crystal & case & method & remark & product-state length of the newly formed Si–N bond [Å] \\
\hline
amorphous Si3N4 with 4.3 NH2 and 4.3 NH per nm² & reaction N-H* + SiH2(NEt2)2 → N-SiH(NEt2)2* + H2 (SiH2(NEt2)2 = bis(diethylamino)silane), 2.33 nm² cell & r²SCAN+rVV10 & its edge-sharing tetrahedra may be unusually reactive; one patch of a glass that a learned potential made; the slab has a lower form & 1.72 \\